Ag₅CdHf₆ (Cmm2) by DFT-LDA -> density of states within about 0.4 eV of the Fermi level 0.498 states/eV per atom
Y₆C₃Se₂S (C2/m), external pressure of 1.5 GPa by DFT (PBEsol) -> density of states within about 0.4 eV of the Fermi level 0.155 states/eV per atom
Pd₂Ta₃HfSi₄ (Cm) by optB88-vdW -> density of states within about 0.4 eV of the Fermi level 0.323 states/eV per atom
Mo₂Cr₂ZrHf (Imm2) by SG4 -> density of states within about 0.4 eV of the Fermi level 0.717 states/eV per atom, energy of mixing from HfZrCr4 and HfZrMo4 in the F-43m structure 20.31 meV/atom
niobium monocarbide (P6̄2m) by r2SCAN meta-GGA -> density of states within about 0.4 eV of the Fermi level 0.584 states/eV per atom, highest zone-centre vibration of the computed cell 772.7 cm⁻¹
Sb3AlP3As (Amm2) by HSE06 hybrid DFT -> density of states within about 0.4 eV of the Fermi level 0.233 states/eV per atom
CuSrSb (P6₃/mmc) by DFT (PBEsol) -> density of states within about 0.4 eV of the Fermi level 0.256 states/eV per atom, highest zone-centre vibration of the computed cell 192.9 cm⁻¹
Pd₈Pt₂NbTa (C2/m), +4.5% strain along [100], no Poisson relaxation by mBEEF -> density of states within about 0.4 eV of the Fermi level 0.634 states/eV per atom
Sc4ZrTiIn6 (I4/mmm) by DFT (PBEsol) (remark: doubtful: two programs disagree under PBEsol) -> density of states within about 0.4 eV of the Fermi level 0.767 states/eV per atom
Bi₃Ca₂ (C2/m) by r2SCAN meta-GGA -> density of states within about 0.4 eV of the Fermi level 0.388 states/eV per atom
rhenium sulfide selenide (P2/m) by SCAN+rVV10 -> density of states within about 0.4 eV of the Fermi level 0.325 states/eV per atom
WTa₃O₆ (R3) by MGGAC -> density of states within about 0.4 eV of the Fermi level 0.521 states/eV per atom
Pd₄PtNiMg₆ (I4/mmm), [001] axis strained uniaxially by -1.6% by HSE06 hybrid DFT -> density of states within about 0.4 eV of the Fermi level 0.253 states/eV per atom, energy relative to the unstrained cell 1.040 meV/atom, uniaxial stress, positive in tension -1.167 GPa
Co₂Ti₂Y (Fmmm) by PBEsol+U+SOC -> density of states within about 0.4 eV of the Fermi level 0.851 states/eV per atom
Cd3Ag (Cmmm) by r2SCAN+SOC -> density of states within about 0.4 eV of the Fermi level 0.303 states/eV per atom
TaMo₂VS₈ (Pmm2), [010], [100] shear strain component = +1.5% by HSE06+D3(BJ) -> density of states within about 0.4 eV of the Fermi level 0.310 states/eV per atom, energy relative to the unstrained cell 0.238 meV/atom, shear stress 0.297 GPa